Simulation summary

| formula | case | theory | remark | result |
|---|---|---|---|---|
| amorphous In-Ga-Zn oxide (In:Ga:Zn = 2:2:1) | 28 In atoms, defect-free, quenched sample 2 | r²SCAN | such values missed their lab check, which had only other elements; a learned potential made the glass | mean absolute ¹¹⁵In NQCC (C_Q) over all In nuclei 207 MHz; mean absolute ¹¹⁵In C_Q of the 14 InO5 sites 212 MHz; mean absolute ¹¹⁵In C_Q of the 11 InO6 sites 190 MHz |
| low-density a-InGaZnO4 (ρ = 5.53 g/cm³) | defect-free | LAK on r2SCAN geometries | such values missed their lab check, which had only other elements; a learned potential made the glass | per-sample mean magnitude of the ¹¹⁵In nuclear quadrupole coupling constant C_Q, averaged across 8 quenched samples 203 MHz; ¹¹⁵In NMR quadrupolar coupling C_Q (mean absolute value, minimum over 8 melt-quench models) 186 MHz; ¹¹⁵In NMR quadrupolar coupling C_Q (mean absolute value, maximum over 8 melt-quench models) 224 MHz; scatter (1σ) of the mean size of the quadrupole coupling C_Q of ¹¹⁵In (over 8 quenched samples) 12 MHz |
| amorphous InZnO_x (In/Zn = 5/1) | 60 In atoms, defect-free, quenched sample 2 | r²SCAN | such values missed their lab check, which had only other elements; a learned potential made the glass | mean absolute ¹¹⁵In NQCC (C_Q) over all In nuclei 199 MHz; mean absolute ¹¹⁵In C_Q of the 31 InO5 sites 208 MHz; mean absolute ¹¹⁵In C_Q of the 28 InO6 sites 192 MHz |
| a-InGaZnO (In:Ga:Zn = 2:1:1) | 36 In atoms, defect-free, quenched sample 5 | LAK on r2SCAN geometries | such values missed their lab check, which had only other elements; a learned potential made the glass | mean absolute ¹¹⁵In NQCC (C_Q) over all In nuclei 197 MHz; mean absolute ¹¹⁵In C_Q of the 4 InO4 sites 289 MHz; mean absolute ¹¹⁵In C_Q of the 17 InO5 sites 199 MHz; mean absolute ¹¹⁵In C_Q of the 15 InO6 sites 171 MHz |
| In2O3 (amorphous) | 72 In atoms, defect-free, quenched sample 1 | HSE06 on r2SCAN geometries | such values missed their lab check, which had only other elements; a learned potential made the glass | mean absolute ¹¹⁵In NQCC (C_Q) over all In nuclei 209 MHz; mean absolute ¹¹⁵In C_Q of the 35 InO5 sites 226 MHz; mean absolute ¹¹⁵In C_Q of the 35 InO6 sites 194 MHz |
| amorphous In-Ga-Zn oxide (In:Ga:Zn = 1:2:1) | defect-free | r2SCAN with semicore states | such values missed their lab check, which had only other elements; a learned potential made the glass | per-sample mean magnitude of the ¹¹⁵In nuclear quadrupole coupling constant C_Q, averaged across 4 quenched samples 225 MHz; ¹¹⁵In NMR quadrupolar coupling C_Q (mean absolute value, minimum over 4 melt-quench models) 210 MHz; ¹¹⁵In NMR quadrupolar coupling C_Q (mean absolute value, maximum over 4 melt-quench models) 240 MHz; scatter (1σ) of the mean size of the quadrupole coupling C_Q of ¹¹⁵In (over 4 quenched samples) 16 MHz |
| a-InGaZnO (In:Ga:Zn = 4:2:3) | defect-free | HSE06 on r2SCAN geometries | such values missed their lab check, which had only other elements; a learned potential made the glass | per-sample mean magnitude of the ¹¹⁵In nuclear quadrupole coupling constant C_Q, averaged across 6 quenched samples 209 MHz; ¹¹⁵In NMR quadrupolar coupling C_Q (mean absolute value, minimum over 6 melt-quench models) 192 MHz; ¹¹⁵In NMR quadrupolar coupling C_Q (mean absolute value, maximum over 6 melt-quench models) 221 MHz; scatter (1σ) of the mean size of the quadrupole coupling C_Q of ¹¹⁵In (over 6 quenched samples) 10 MHz |
| amorphous InZnO_x (In/Zn = 1/3) | 18 In atoms, defect-free, quenched sample 2 | HSE06 on r2SCAN geometries | such values missed their lab check, which had only other elements; a learned potential made the glass | mean absolute ¹¹⁵In NQCC (C_Q) over all In nuclei 202 MHz; mean absolute ¹¹⁵In C_Q of the 10 InO5 sites 226 MHz; mean absolute ¹¹⁵In C_Q of the 8 InO6 sites 171 MHz |
| amorphous InGaO_x (In/Ga = 1/1) | 36 In atoms, defect-free, quenched sample 3 | r2SCAN with semicore states | such values missed their lab check, which had only other elements; a learned potential made the glass | mean absolute ¹¹⁵In NQCC (C_Q) over all In nuclei 229 MHz; mean absolute ¹¹⁵In C_Q of the 15 InO5 sites 284 MHz; mean absolute ¹¹⁵In C_Q of the 21 InO6 sites 189 MHz |